Calculated properties

The (101) surface of SrRh2Sn2 (space group I4/mmm) (12.3 Å film) was studied in GGA-PBEsol, where its electronic DOS in a window of about ±0.2 eV centered on the Fermi energy equals 0.607 states/eV per atom.

the Nb2Mo2CN3(110) surface (space group P2/m) (7.6 Å thick layer) was studied in r²SCAN, where its electronic DOS in a window of about ±0.2 eV centered on the Fermi energy equals 0.525 states/eV per atom.

The (10-11) surface of Co4Pd (space group R-3m) (8.8 Å film) was studied in optB88-vdW, where its electronic DOS in a window of about ±0.2 eV centered on the Fermi energy equals 1.116 states/eV per atom, its spin polarization around the Fermi energy equals -70.97 % and its largest atomic spin magnetic moment equals 1.953 μ_B.

Within GGA-PBEsol, the (10-10) surface of D019 Ti3In (space group P63/mmc) (15.2 Å film) is found to have an electronic DOS in a window of about ±0.2 eV centered on the Fermi energy of 1.253 states/eV per atom.

the Pd5Ag(010) surface (space group Cmmm) (17.6 Å thick layer) was studied in r2SCAN+D3(BJ)-ATM+SOC (remark: doubtful), where its electronic DOS in a window of about ±0.2 eV centered on the Fermi energy equals 1.345 states/eV per atom.

the V2MoAu(101) surface (space group P4/nmm) (9.0 Å thick layer) was studied in HSE03, where its electronic DOS in a window of about ±0.2 eV centered on the Fermi energy equals 0.766 states/eV per atom.

Within HSE, the PtCuAl(11-20) surface (space group P-3m1) (4.2 Å thick layer) (remark: doubtful) is found to have an electronic DOS in a window of about ±0.2 eV centered on the Fermi energy of 0.343 states/eV per atom.

Within HSE, the (001) surface of Sc2IrO6 (space group P42/mnm) (18.7 Å film) is found to have an electronic DOS in a window of about ±0.2 eV centered on the Fermi energy of 0.289 states/eV per atom.

the Ta4Al2CN(11-20) surface (space group P-3m1) (6.0 Å thick layer) was studied in HSE, where its electronic DOS in a window of about ±0.2 eV centered on the Fermi energy equals 0.468 states/eV per atom.

Within HSE, the Au2GaSb(110) surface (space group I-42d) (8.0 Å thick layer) is found to have an electronic DOS in a window of about ±0.2 eV centered on the Fermi energy of 0.379 states/eV per atom.

the hexagonal close-packed Ni(10-11) surface (7.5 Å thick layer) was studied in TASK, where its electronic DOS in a window of about ±0.2 eV centered on the Fermi energy equals 1.695 states/eV per atom, its spin polarization around the Fermi energy equals -85.07 % and its largest atomic spin magnetic moment equals 0.847 μ_B.

Within vdW-DF2, AuZn5 (space group P-62m) is found to have an electronic DOS in a window of about ±0.2 eV centered on the Fermi energy of 0.179 states/eV per atom.

The (10-10) surface of Mg3IrCu2 (space group P-3m1) (3.8 Å film) was studied in TM (remark: doubtful), where its electronic DOS in a window of about ±0.2 eV centered on the Fermi energy equals 0.320 states/eV per atom.

Within optB86b-vdW, the ScNbSi(100) surface (space group P4/nmm) (7.7 Å thick layer) is found to have an electronic DOS in a window of about ±0.2 eV centered on the Fermi energy of 1.148 states/eV per atom.

The (010) surface of TaNbNi2Al4 (space group Cm) (3.8 Å film) was studied in r2SCAN+rVV10, where its electronic DOS in a window of about ±0.2 eV centered on the Fermi energy equals 0.701 states/eV per atom.

Within HSE, the Nb5Cr(010) surface (space group Cmmm) (20.0 Å thick layer) is found to have an electronic DOS in a window of about ±0.2 eV centered on the Fermi energy of 0.959 states/eV per atom.

A (100) film of SrAg2GaSi (about 9 Å thick (on the ordered crystal's own axes), with Au for the outermost Ag) was studied in HSE, where its electronic DOS in a window of about ±0.2 eV centered on the Fermi energy equals 0.242 states/eV per atom.

The (11-20) surface of AgTlO2 (space group R-3m) (12.0 Å film) was studied in DFT-LDA, where its electronic DOS in a window of about ±0.2 eV centered on the Fermi energy equals 0.211 states/eV per atom.

Within DFT-LDA, the (100) surface of MnAg3S4 (space group I-42m) (8.4 Å film) is found to have an electronic DOS in a window of about ±0.2 eV centered on the Fermi energy of 0.318 states/eV per atom, a spin polarization around the Fermi energy of 93.13 % and a largest atomic spin magnetic moment of 2.867 μ_B.

the SrIn8(100) surface (space group I4/mmm) (4.9 Å thick layer) was studied in r²SCAN (remark: doubtful), where its electronic DOS in a window of about ±0.2 eV centered on the Fermi energy equals 0.815 states/eV per atom.

LaScNi2Ga2 (space group P-3m1) was studied in r²SCAN, where its electronic DOS in a window of about ±0.2 eV centered on the Fermi energy equals 0.831 states/eV per atom.

Within HSE, the (100) surface of AgCuZn2 (space group I-4m2) (9.3 Å film) (remark: doubtful) is found to have an electronic DOS in a window of about ±0.2 eV centered on the Fermi energy of 0.275 states/eV per atom.

the BaFe2Se4(101) surface (space group I4/m) (12.9 Å thick layer) was studied in TASK (remark: not the ground state; doubtful), where its electronic DOS in a window of about ±0.2 eV centered on the Fermi energy equals 0.682 states/eV per atom.

Within DFT-LDA, a sheet of FeNiTe (space group P-3m1) (1 monolayer) is found to have an electronic DOS in a window of about ±0.2 eV centered on the Fermi energy of 0.722 states/eV per atom, a spin polarization around the Fermi energy of -16.34 %, a largest atomic spin magnetic moment of 2.163 μ_B, an E_MAE (easy axis > 0) of -0.020 meV per atom, a MAE per unit area of the film (positive for easy axis) of -0.146 mJ/m² and an orbital part of the moment on the most strongly magnetic element of 0.051 μ_B.

the YZr2Ga(110) surface (space group Cmcm) (4.2 Å thick layer) was studied in DFT-LDA (remark: doubtful), where its electronic DOS in a window of about ±0.2 eV centered on the Fermi energy equals 1.518 states/eV per atom.

the Pt5NiCu4(110) surface (space group P4/mmm) (3.8 Å thick layer) was studied in GGA-PBEsol, where its electronic DOS in a window of about ±0.2 eV centered on the Fermi energy equals 1.302 states/eV per atom, its spin polarization around the Fermi energy equals -22.12 % and its largest atomic spin magnetic moment equals 0.873 μ_B.

the Hf2InC(11-20) surface (space group R3m) (8.2 Å thick layer) was studied in r2SCAN+SOC, where its electronic DOS in a window of about ±0.2 eV centered on the Fermi energy equals 0.610 states/eV per atom.

The (001) surface of Au3GaSn (space group P21/m) (8.6 Å film) was studied in AM05, where its electronic DOS in a window of about ±0.2 eV centered on the Fermi energy equals 0.403 states/eV per atom.

Within GGA-PBEsol, the TiIrCuAl(110) surface (space group F-43m) (8.5 Å thick layer) is found to have an electronic DOS in a window of about ±0.2 eV centered on the Fermi energy of 0.741 states/eV per atom.

Within GGA-PBEsol, the Mg4Pd5Cu(110) surface (space group P4/mmm) (8.9 Å thick layer) (remark: doubtful) is found to have an electronic DOS in a window of about ±0.2 eV centered on the Fermi energy of 0.394 states/eV per atom.

Within HSE12+SOC, the IrRhGe4(110) surface (space group I41/amd) (8.3 Å thick layer) is found to have an electronic DOS in a window of about ±0.2 eV centered on the Fermi energy of 0.290 states/eV per atom.

Within r2SCAN+rVV10, the Ca2Pd3(110) surface (space group Cmce) (4.7 Å thick layer) is found to have an electronic DOS in a window of about ±0.2 eV centered on the Fermi energy of 0.268 states/eV per atom.